DFT results

monoclinic HgCd$_5$Te$_6$ (Cm) / r2SCAN / E$_f$ -0.5 eV/atom
ZrSnSe$_4$, ultrathin sheet / LDA / E$_f$ -0.7 eV/atom
trigonal HfSn$_2$SiO$_8$ (P3m1) / r2SCAN (remark: doubtful: it includes the strain energy of another functional's geometry) / E$_f$ -2.2 eV/atom
rhombohedral SnGe$_2$Si$_7$ (R3m) / PET-MAD-S 1.6 (machine-learned potential) / E$_f$ 0.1 eV/atom